At the DD-PBE0 on HSE06 geometries level, Sc on Mg's site next to Sc on Mg's site in MgO (Fm-3m) (charge 0, spin 1, about D2h symmetry) shows a N↑ − N↓ summed over all Mg atoms of 0.13 electrons, a N↑ − N↓ summed over all O atoms of 0.37 electrons and a N↑ − N↓ summed over all Sc atoms of 1.50 electrons.
At the r2SCAN level, Cu substituting for Si at the coincidence interface of B20 CoSi(001) with Ta-terminated WC-type TaN(0001) (substituting on the most compressed Si site, one solute atom per 1.54 nm², matched at 8:21 surface cells, rotated by 0°, TaN strained by -0.5% and -1.5%) (remark: not checked against measurements; an idealized interface, with no sites tried inside the TaN; r2SCAN probably overstates its magnetism; the host has moments that may be an artifact; the interface was relaxed in a higher electronic state) shows a ΔE_seg from a substitutional site in bulk CoSi (negative = attractive) of -0.02 eV.
According to DD-RSH-CAM + a hydrogenic model with r2SCAN's band mass, the point defect La_Ge in ordered GeSe0.25S0.75 (P-1, #2) (ordered alloy, Wyckoff position 2i, coordinated by 3 S at an average distance of 2.44 Å) (remark: less sure for a partly filled d or f shell; this method missed its lab check) has an E(+/0) - E_VBM of 1.54 eV and an E_CBM - E(+/0) of 0.03 eV.
At the r2SCAN+rVV10 level, rhenium cluster (n = 5) on a monolayer MoS2 support (most stable structure located, not reacted with the substrate) (remark: this method missed its lab check; the intact adatom is only metastable; rests on an intact structure that is metastable against reacting with the surface) shows an adatom detachment energy (one atom, final state an isolated adatom) of 3.50 eV.
At the r2SCAN+rVV10 level, SiH3(NMe2) adsorbed on bare Re(0001) (coverage 0.95 per nm², intact) (remark: this method missed its lab check) shows an adsorption energy E_ads (negative = exothermic) of -3.65 eV.
At the r2SCAN level, an O vacancy with added N near the interface of amorphous ZrO2 on amorphous Al2O3 (0.1 Å into the amorphous Al2O3 from interface 1) (remark: one site in one model; the glass itself may hold the carrier; a nearby site is lower; a lower state of another sort isn't counted; includes a wider rearrangement of the stack; an unsure charge correction; the same calculation in HSE06 missed its lab check) shows a (+4/+2) charge transition level above the a-ZrO2 VBM of 0.22 eV.
According to PBEsol (partly with r2SCAN force constants) + T-matrix and Boltzmann transport, the point defect N_i in zinc-blende SiC (defect charge +1, spin moment 2 μB, concentration 1·10²⁰ cm⁻³, neglecting scattering by free electrons and holes) (remark: the same calculation in r2SCAN missed its lab check on dopants that give free carriers; the defect's scattering is probably a little low; leaves out scattering by the defect's spin or reorientation; from a small supercell, whose images affect the defect strongly) has a defect contribution to the mean phonon scattering rate at 2 THz of 0.68 ns⁻¹, a defect contribution to the mean phonon scattering rate at 3 THz of 6.0 ns⁻¹, a defect contribution to the mean phonon scattering rate at 4 THz of 62 ns⁻¹, a defect contribution to the mean phonon scattering rate at 6 THz of 87 ns⁻¹, a defect contribution to the mean phonon scattering rate at 8 THz of 110 ns⁻¹ and a defect contribution to the mean phonon scattering rate at 12 THz of 61 ns⁻¹.
At the ωB97M-V//ωB97X-D3(BJ) level, the gas-phase protolysis MoO(CH3O)Cl3 + CH3OH → MoO(CH3O)2Cl2 + HCl (remark: this method missed its lab check on activation energies) shows an activation enthalpy at 298 K relative to the separated reactants on the singlet surface of -4.3 kJ mol⁻¹.
At the HSE06 on r2SCAN geometries level, an In atom (bonded to 5 O at 2.08 to 2.28 Å) in non-crystalline In–Ga–Zn oxide with [In]:[Ga]:[Zn] = 5:1:3 (undefected host, quenched structure no. 5) (remark: such values missed their lab check, which had only other elements; a learned potential made the glass; the sign means little, as η is near 1) shows a ¹¹⁵In nuclear quadrupole coupling constant (C_Q) of -134 MHz.
At the HSE06 level, the point defect B_N in BN (F-43m, #216) (charge -1, spin 1/2, about C3v symmetry, nucleus: N with 4 B at 1.55 to 1.57 Å, 2.64 Å from the atom with the most spin, mean of 3 alike) shows a l = 1 component of the spin population in the atom's PAW sphere of 0.016 electrons.
At the PBEsol ΔSCF on HSE06 geometries level, a Hf atom (bonded to 6 O at 1.98 to 2.29 Å; 2.3 Å from the defect's centre; 0.5 Å into the amorphous HfO2 from the interface) at an O vacancy (charge +2; 0.9 Å into the amorphous InGaZnO4 from the interface) in a stack of a-HfO2/a-InGaZnO4 stack (remark: atoms' shifts narrowly missed their lab check; one small model of the interface; includes a wider rearrangement of the stack; the frozen core made Hf's shifts 21% too large in test molecules) shows a Hf 4f binding energy shift relative to the average inside the defect-free amorphous HfO2 of 0.45 eV, a Hf 4f binding energy shift due to initial-state effects, relative to the line averaged over the interior of the amorphous HfO2 before the defect is introduced of 0.45 eV and a Hf 4f final-state shift, referenced to the mean peak position in the interior of the pristine amorphous HfO2 of 0.00 eV.
At the r2SCAN level, an O atom (bonded to 1 In and 2 Ga; 2.90 Å from the defect) at an O vacancy (charge +2; the missing O was bonded to 1 In and 2 Ga; nearest metals Ga at 2.1 Å, In at 2.1 Å, Ga at 2.6 Å, Ga at 3.0 Å and In at 3.5 Å) in non-crystalline In–Ga–Zn oxide with [In]:[Ga]:[Zn] = 1:4:1 (remark: not checked against measurements; a learned potential made the glass; without the cell's charged background, about 0.2 eV higher per unit of positive charge; with the core hole its sign may differ) shows an initial-state O 1s core-level shift (CLS) from the mean O binding energy in the defect-free film of 0.22 eV and an initial-state contribution to the O 1s binding energy shift, referenced to the same atom with no defect present of -0.04 eV.
According to DD-RSH-CAM, the point defect Al_Cd in cubic CdTe (remark: this method missed its lab check) has an upper limit of the stable charge-state range of 1 e and a lowest stable charge state q of 0.00 e.
According to HSE06-D3(BJ)//r2SCAN+rVV10, the reaction AsH3(g) + CH3* → AsH2* + CH4(g) (exchange with a surface group; the molecule's H atom bonds to the surface group's C atom, and the rest of the molecule stays on the surface) at a surface In atom on otherwise clean (110)-oriented InAs surface (neighbouring As atom carrying H, lateral cell area 1.57 nm²) (remark: not checked against measurements) has an adsorption energy of the reactant before it reacts (negative values mean binding) of -0.82 eV, a net reaction energy including product desorption, from separated reactants to separated products of -1.25 eV, an E(adsorbed products) − E(separated reactants), before desorption of -1.53 eV and an energy required to desorb the gaseous product of 0.28 eV.
At the transition-state theory on HSE06-D3(BJ)//r2SCAN+rVV10 level, the reaction O-SnMe3* + H2O → O-SnMe2(OH)* + CH4 (co-reactant's ligand exchange; following O-H* + SnMe4 → O-SnMe3* + CH4; the grafted Sn is bonded to one O of the surface) on SiO2(101) (α-cristobalite, 4.9 single silanols/nm²) (1.63 nm² supercell) (remark: r2SCAN+rVV10 missed its lab check on barriers) shows a log10(kf/s⁻¹) at 300 °C starting from the adsorbed pre-reaction complex of -0.4 and a log10(kf/s⁻¹) at 400 °C starting from the adsorbed pre-reaction complex of 1.6.
According to LAK on r2SCAN geometries, an O atom (of a hydroxyl; neighbours In at 2.25 Å (which has 6 O), In at 2.36 Å (6 O), In at 2.37 Å (4 O); H at 0.999 Å; 1.0 Å from the defect) at interstitial H (charge -1; as a hydroxyl; nearest metals In at 2.6 Å, In at 2.6 Å, In at 2.7 Å, Ga at 3.1 Å and In at 3.1 Å) in amorphous In-Ga-Zn oxide (In:Ga:Zn = 4:1:1) (remark: such values missed their lab check; a learned potential made the glass; metals trap two of the electrons, and in HSE06 such forms are almost never as stable as charge +1; includes a lasting rearrangement of the glass) has a C_Q(¹⁷O) of -4.32 MHz and a quadrupole asymmetry parameter η of 0.68.
At the PBE0-D3(BJ) on r2SCAN+rVV10 geometries level, the reaction Hf-O + H2 → Hf-H + H-O of one molecule with one Hf-O bond in amorphous Hf2Si2O5N2 (at one 2.11 Å bond picked as typical, with the attacked Hf bonded to 4 O and 2 N, and the leaving O to 1 Si and 2 Hf at angles of 97° and 100° to the bond) (remark: barely checked against measurements; a learned potential made the glass; other bonds change too; probably about 0.2 eV too low, to judge by coupled cluster on molecules; the search is unsure in glasses with a metal; includes the molecule's move from another atom, where it may react more easily) shows a reaction barrier measured from the molecule's most stable state beside the bond of 2.29 eV.
At the optB88-vdW on rev-vdW-DF2 geometries level, an ordered monolayer of the phosphonic acid C10H6F17O3P (R-PO(OH)2 → RPO3* + H2, R = 1H,1H,2H,2H-perfluorodecyl) on pristine Ta(110) (coverage 2.61 molecules nm⁻², 1 per surface cell) (remark: this kind of calculation missed its lab check; such changes were mostly too negative; noisy by about 0.05 eV) shows a work-function modification Δϕ due to the coating of -1.36 eV.
According to r2SCAN molecular dynamics, the Si knock-on in Si3N4 (structure: β-Si3N4, coordination: 4 N, cell: 182 atoms, temperature: 0 K, knock-on direction: approx. 3° off [0001], angle from direction to a bonded neighbor: 31°, impact parameter: 0.1 Å to Si 2.9 Å ahead, recoil energy: 106 eV, one trajectory) has a potential energy increase ΔU with respect to the ideal lattice after 36.84 fs of 59.23 eV, a potential energy increase ΔU with respect to the ideal lattice after 55.32 fs of 75.06 eV, a potential energy increase ΔU with respect to the ideal lattice after 83.38 fs of 67.69 eV, a potential energy increase ΔU with respect to the ideal lattice after 123.72 fs of 56.89 eV, a potential energy increase ΔU with respect to the ideal lattice after 183.8 fs of 54.97 eV and a potential energy increase ΔU with respect to the ideal lattice after 276.33 fs of 43.58 eV.
At the vdW-DF2 level, SiMe4 adsorbed on bare Pt(111) (coverage 0.94 × 10¹⁴ cm⁻², molecular state) (remark: the same calculation in r2SCAN+rVV10 missed its lab check) shows an adsorption energy E_ads (negative = exothermic) of -0.46 eV.
At the transition-state theory on HSE06//r2SCAN+rVV10 with r2SCAN+rVV10's prefactor level, a single Cr adatom on monolayer WSe2 (remark: the same calculation in r2SCAN+rVV10 missed its lab check on barriers; only a scale, as the barrier is under 3 kT) shows a per-path rate constant for hopping in the lowest-barrier direction at 25 °C of 3.8e+11 s⁻¹, a per-path rate constant for hopping in the lowest-barrier direction at 100 °C of 6e+11 s⁻¹, a per-path rate constant for hopping in the lowest-barrier direction at 250 °C of 1e+12 s⁻¹ and a per-path rate constant for hopping in the lowest-barrier direction at 400 °C of 1.3e+12 s⁻¹.
At the DD-PBE0 on HSE06 geometries level, the Mg_Ga-Mg_Ga associate in beta-Ga2O3 (C2/m, #12) (charge +1, spin 3/2, on the Ga site with 6 O at a mean 2.00 Å and the Ga site with 6 O at a mean 2.00 Å, about C1 symmetry, nucleus: O with 2 Ga at 1.91 to 2.10 Å and 1 Mg at 2.14 Å, 3.15 Å from the atom with the most spin) shows an isotropic hyperfine parameter a for ¹⁷O of -18.0 MHz, a ¹⁷O anisotropic HFCC A_aniso (A∥ = A_iso + 2A_aniso) of -43.7 MHz, an electric quadrupole interaction constant eQV_zz/h of O-17 of -14.3 MHz and a net spin within the atom's Voronoi cell of 0.887 electrons.
According to LC-ωPBE-D3(BJ)/SMD//B3LYP-D4, the oxidation of SiH(OH)2-SiH3 (a cluster analogue of silicon) at its Si-Si linkage by H2O2 plus NH3 in aqueous media (microsolvated by 3 additional waters, 1 M etchant with its components preassociated, oxidation via a stepwise route) (remark: this method missed its lab check; the change with temperature is unreliable) has a decadic logarithm of the Eyring–Polanyi rate per bond in s⁻¹ at 80 °C with the pre-formed etchant complex at 1 mol dm⁻³ of 1.5.
At the r2SCAN+rVV10 level, a single Cu adatom on the uncovered anatase TiO2(101) surface (remark: this method missed its lab check on metal adatoms) shows an atomic adsorption energy with respect to the isolated atom (negative means binding) of -2.545 eV.
According to RPBE//r2SCAN+rVV10, the reaction Al(NH2)3* → Al vacancy + Al(NH2)3(g) at a top Al atom (originally bonded to 3 O and 3 F) on fluorinated α-Al2O3(0001), with 15.3 F per nm² (1.37 nm² cell) (remark: not checked against measurements) has an etch product desorption energy of 2.26 eV.
At the r2SCAN on an unrelaxed geometry taken from a crystal level, gaseous CoGa2(C5H10O2)2(tBu)4 (C5H10O2 has SMILES CC(C)(C[O-])C[O-]) (from the crystal with space group P-1, 3 formula units per primitive cell, an ordered model of a disordered crystal) shows an energy of S = 1/2 above S = 3/2 of 17 kJ mol⁻¹ and an energy of S = 5/2 above S = 3/2 of 423 kJ mol⁻¹.
At the HSE06 level, zinc-site potassium in rhombohedral indium gallium zinc oxide (ZnInGaO4) (R3m, No. 160) shows an off-center displacement of K (charge state +1) of 0.11 Å.
At the PBEsol level, Mg solute occupying a host-atom site in the Σ5 (210)/[001] symmetric tilt GB of fcc Cu (1 Mg/(0.14 nm² GB), tension ⊥ GB, T = 0 K, fixed lateral cell, 30-site bicrystal, min. width 3.6 Å, GB–GB distance 12 Å, ε vs. clean bicrystal length, tension > 0) shows a tensile stress at 18% strain of 13.4 GPa, a tensile stress at 18.75% strain of 13.4 GPa, a tensile stress at 19.5% strain of 13.3 GPa and a tensile stress at 21% strain of 13.2 GPa.
According to RPBE//rev-vdW-DF2, the reaction Al(CH3)3(g) + RuO4(g) → RuAl(s) + 3 CO(g) + 9/2 H2(g) + 1/2 O2(g) (remark: this method missed its lab check, putting depositions too far uphill) has a reaction energy (electronic) of 1.16 eV, a Gibbs free energy change at 200 °C for gaseous reactants and products each at 1 bar of -3.22 eV, a Gibbs free energy change at 300 °C for gaseous reactants and products each at 1 bar of -3.95 eV and a Gibbs free energy change at 400 °C for gaseous reactants and products each at 1 bar of -4.69 eV.
At the r2SCAN on r2SCAN+rVV10 geometries level, a C atom (in C9H17N2Zr; bonded to 3 H and N; C-N 1.47 Å) of the adsorbed product of the step O-H* + ZrCp(NMe2)3 → O-Zr(C5H5)(NMe2)2* + HNMe2 on am-HfO2 with a surface OH concentration of 6.7 per nm² (surface coverage 0.84 nm⁻²) (remark: one small patch, and a learned potential made the glass; the product may have lower forms) shows an initial-state Bader charge of C (no core hole) of 0.26 e, a QTAIM charge of C in the presence of the core hole, including the hole's charge of -0.82 e and a Bader electron gain ΔN of the adsorbate in response to core ionization (overestimates the transferred charge) of 0.13.
At the LAK on r2SCAN geometries level, an O atom (bonded to 2 In and 2 Ga; 3.83 Å from the defect) at interstitial H (charge +1; as a hydroxyl; nearest metals Ga at 2.4 Å, Ga at 2.6 Å, In at 2.7 Å, Ga at 2.8 Å and Ga at 3.0 Å) in amorphous In-Ga-Zn oxide (In:Ga:Zn = 2:3:1) (remark: such values missed their lab check; a learned potential made the glass) shows a C_Q(¹⁷O) of 2.65 MHz.
At the optB88-vdW//rev-vdW-DF2 level, the reaction iPr-dad* → CH3CH(CH3)NCHCH* + CH3CH(CH3)N* on Ni/Si-terminated NiSi(010) (axes b < a < c) (iPr-dad: 1,4-diisopropyl-1,4-diazabutadiene) (remark: not checked against measurements) shows a ΔE of reaction with adsorbates at infinite separation of -0.99 eV.